Computed values

1. ordered InAs0.2Sb0.8 in R3m, #160: PBEsol+D3(BJ) electronic density of states near the Fermi level (within about 0.2 eV) 0.052 states/eV per atom
2. Cu3Al in P63/mmc: LAK electronic density of states near the Fermi level (within about 0.2 eV) 0.288 states/eV per atom
3. PdNiGe in P4/nmm, #129, biaxially strained by +1.5% in the (110) plane, cell otherwise fixed: rev-vdW-DF2 electronic density of states near the Fermi level (within about 0.2 eV) 0.186 states/eV per atom
4. Mo3Rh2Co in P-6m2, #187: DFT-PBEsol electronic density of states near the Fermi level (within about 0.2 eV) 0.953 states/eV per atom, DOS spin polarization near EF -9.36 %, largest local spin magnetic moment μ_spin 0.444 μ_B
5. CoSn2 in I4/mcm, -3% uniaxial strain along [110]: DFT-PBEsol electronic density of states near the Fermi level (within about 0.2 eV) 0.503 states/eV per atom, total energy per atom referenced to zero strain 10.15 meV/atom, uniaxial stress σ (positive in tension) -5.977 GPa
6. Heusler FeCo2Ge in Fm-3m, #225, ε_[110] = -1.2%, uniaxial: r2SCAN+SOC electronic density of states near the Fermi level (within about 0.2 eV) 0.158 states/eV per atom, largest local spin magnetic moment μ_spin 3.104 μ_B, largest magnitude of the atomic orbital moment μL 0.041 μ_B
7. Pt3Al in Pm-3m, #221, biaxially strained by +1.6% in the (110) plane: WC electronic density of states near the Fermi level (within about 0.2 eV) 0.686 states/eV per atom, average Fermi velocity 3.792 10⁵ m/s
8. WRh5Al4 in P4/mmm: DFT-r2SCAN electronic density of states near the Fermi level (within about 0.2 eV) 0.263 states/eV per atom